Computed values

According to r2SCAN, a pair made of Cl on the Se site and Cl on the Se site in 2H-tungsten diselenide (2H polytype, at the measured lattice, charge 0, atom: Se with 3 W at 2.52 to 2.55 Å and 1 Cl at 3.24 Å, 3.2 Å from the defect) has a ground-state q_Bader(Se) of -0.53 e and a change in Se Bader charge relative to the perfect crystal of 0.01 e.
According to r2SCAN, Se on Ru's site at the top of the slip by 1/3[-12-10] on (10-10) in Ru (space group P63/mmc) has a Bader charge of Se at the site nearest the fault plane of -0.32 e, a d_min(Se–X) at the site nearest the fault plane, X = any neighboring atom of 2.536 angstrom, a Q_Bader(Se), far from the fault of -0.34 e, a d_NN(Se) far from the fault of 2.672 angstrom and a relaxation volume far from the fault of 2.7 Å³.